Compound; System; Functional; Remark; Segregation energy at the most stable site, relative to the most stable site in bulk Cu (negative = bound) [eV]
H-doped Σ13 (431)[-111] symmetric tilt GB in fcc Cu; GB solute coverage = 1.02 atoms nm⁻²; RPBE; the same calculation in r2SCAN missed its lab check; -0.16